1. Cu(111) (clean surface), reaction AlEt3 → AlEt2* + Et* (AlEt3 = triethylaluminium) at a full inhibitor layer of butanethiol (bound by BuSH → C4H9S* + ½ H2; 6.1 per nm²), 1.48 nm² cell: optB88-vdW//r2SCAN+rVV10 (remark: not checked against measurements; a higher saddle may lie on the way; a surface atom is drawn up, over an unknown barrier; an inhibitor lifts off the surface, over an unknown barrier; includes a rearrangement of the surface; the inhibitors move aside, over an unknown barrier; the top may be a constrained point on the way into the layer) transition-state energy relative to the separated reactants 1.46 eV, transition-state destabilization by the inhibitor (positive if raised), inhibited minus uninhibited surface at their respective best sites 2.38 eV
2. amorphous HfO2 surface bearing 6.7 OH groups per nm², reaction [C6H5O3P]H* + Hf(NMe2)4 → [C6H5O3P]Hf(NMe2)3* + HNMe2 (Hf(NMe2)4 = tetrakis(dimethylamido)hafnium) at a full inhibitor layer of phenylphosphonic acid (bound by PhPO3H2 + OH* → PC6H5O3* + H* + H2O; 3.3 per nm²), 1.19 nm² cell: HSE06-D3(BJ)//r2SCAN+rVV10 (remark: not checked against measurements; one patch of a glass that a learned potential made) reaction energy to the adsorbed products, relative to the separated reactants -0.68 eV
3. bare W(110), reaction AlEt3 → C6H14Al* + H* (by C-H scission; AlEt3 = triethylaluminium) at a full inhibitor layer of aniline (bound by aniline → C6H6N* + ½ H2; 2.7 per nm²), 1.48 nm² cell: r2SCAN+rVV10 (remark: an unconfirmed saddle; the inhibitors move aside, over an unknown barrier) Bader charge on the reacting W atom in the transition state 0.26 e, Bader charge on the reacting C atom in the transition state -0.62 e, Bader charge on the reacting H atom in the transition state -0.25 e
4. clean TiN(100), reaction Cu(dmap)2 → Cu(dmap)* + dmap* (Cu(dmap)2 = bis(1-dimethylamino-2-propoxo)copper), 1.78 nm² cell: rev-vdW-DF2//r2SCAN+rVV10 (remark: r2SCAN+rVV10 missed its lab check on barriers; a higher saddle may lie on the way; a lower path may exist; a structure isn't fully relaxed; the adsorbed molecule has a nearly broken bond) energy barrier with respect to the adsorbed state 0.66 eV
5. H-terminated Ge(100)-(2×1), one H per surface dimer atom, reaction Ge-H* + Si2H6 → Ge-SiH3* + SiH4, 1.28 nm² cell: HSE06-D3(BJ)//r2SCAN+rVV10 (remark: not checked against measurements; other bonds change too) reaction energy to the adsorbed products, relative to the separated reactants -0.72 eV, reaction energy from the separated reactants to the separated products -0.50 eV, energy required to desorb the gaseous product 0.22 eV
6. amorphous SiO2 surface bearing 4.1 OH groups per nm², bis(ethylcyclopentadienyl)ruthenium adsorbed on a full inhibitor layer of phenylphosphonic acid (bound by PhPO3H2 + OH* → PC6H6O3* + H2O; 3.4 per nm²), 1.45 nm² cell: optB88-vdW//r2SCAN+rVV10 (remark: not checked against measurements; one patch of a glass that a learned potential made; the slab has a lower form) adsorption energy for molecular (undissociated) adsorption, negative if favorable -0.88 eV
7. disordered RuO2 adlayer on Ru(0001) with surface OH coverage of 3.8 per nm² (model of native RuOx on Ru), reaction O-[C4H12NSi]* + Hf(NMe2)4 → O-Hf(NMe2)3* + [C4H12NSi]NMe2 (Hf(NMe2)4 = tetrakis(dimethylamido)hafnium) at a full inhibitor layer of bis(dimethylamino)dimethylsilane (bound by SiMe2(NMe2)2 + H* → SiC4H12N* + C2H7N; 1.9 per nm²), 1.57 nm² cell, gas at 10 Pa: transition-state theory on r2SCAN+rVV10 (remark: not checked against measurements; from a constrained structure, not a true saddle; one patch of a glass that a learned potential made; with estimated vibrations) log10 of the attempt frequency for reaction from the adsorbed state in s⁻¹ at 250 °C 13.1, log10(k/s⁻¹) from the adsorbed state at 250 °C 2.2
8. bare Rh(111), MoO2Cl2 adsorbed on a full inhibitor layer of aniline (bound by aniline → C6H6N* + ½ H2; 3.0 per nm²), less one molecule per cell,, 0.99 nm² cell: rev-vdW-DF2//r2SCAN+rVV10 (remark: not checked against measurements; its electronic state is in doubt; r2SCAN+rVV10's magnetism here may be an artefact) adsorption energy for molecular (undissociated) adsorption, negative if favorable -2.31 eV
9. Ru(0001), with a quarter layer of O in hcp hollows (2×2), bis(ethylcyclopentadienyl)ruthenium adsorbed on a full inhibitor layer of butanethiol (bound by BuSH → C4H9S* + ½ H2; 5.7 per nm²), less one molecule per cell,, 1.76 nm² cell: transition-state theory on optB88-vdW//r2SCAN+rVV10 (remark: not checked against measurements; the reference layer relaxed to a lower form; with estimated vibrations) log10 of the first-order rate constant for molecular desorption in s⁻¹ at 150 °C 9.8, log10 of the first-order rate constant for molecular desorption in s⁻¹ at 250 °C 11.5, log10 of the first-order rate constant for molecular desorption in s⁻¹ at 350 °C 12.5
10. Mo native oxide, modeled as a-MoO3 with 4.1 OH/nm², reaction [C6H6N]* + Ru(EtCp)2 → EtCp* + [C6H6N]Ru(EtCp) (Ru(EtCp)2 = bis(ethylcyclopentadienyl)ruthenium) at a full inhibitor layer of aniline (bound by aniline + OH* → C6H6N* + H2O; 2.7 per nm²), 1.46 nm² cell: optB88-vdW//r2SCAN+rVV10 (remark: not checked against measurements; one patch of a glass that a learned potential made) reaction energy to the adsorbed products, relative to the separated reactants 0.59 eV, reaction energy from the separated reactants to the separated products 2.55 eV
11. Si(100)-(2×1), with one OH and one H on each dimer, and every OH on the same side of the row, reaction Si-H* + MoCl5 → Si-Cl* + MoHCl4, 1.18 nm² cell, gas at 10 Pa: transition-state theory on r2SCAN+rVV10 (remark: this method missed its lab check on sticking probabilities; a lower path may exist; a lower, reacted state exists; includes a surface proton's move; with estimated vibrations) log10 of the net rate per site in s⁻¹ at 150 °C, for this reaction in the absence of competing ones -0.2, log10 of the net rate per site in s⁻¹ at 250 °C, for this reaction in the absence of competing ones 2.6, log10 of the net rate per site in s⁻¹ at 350 °C, for this reaction in the absence of competing ones 2.8, log10 of the net rate per site in s⁻¹ at 450 °C, for this reaction in the absence of competing ones 2.4
12. amorphous Si3N4 film surface with NH2 and NH site densities of 4.3 and 4.3 nm⁻², respectively, reaction N-H* + Ru(EtCp)2 → N-Ru(EtCp)* + EtCpH (Ru(EtCp)2 = bis(ethylcyclopentadienyl)ruthenium) at a full inhibitor layer of phenol (bound by phenol → C6H5O* + H*; 1.7 per nm²), less one molecule per cell,, 1.16 nm² cell, gas at 10 Pa: transition-state theory on rev-vdW-DF2//r2SCAN+rVV10 (remark: not checked against measurements; its edge-sharing tetrahedra may be unusually reactive; one patch of a glass that a learned potential made; the slab has a lower form; with estimated vibrations) Arrhenius-form activation energy for release of the gaseous product from the surface at 250 °C 1.25 eV, log10[k_des(product) (s⁻¹)] at 250 °C 6.4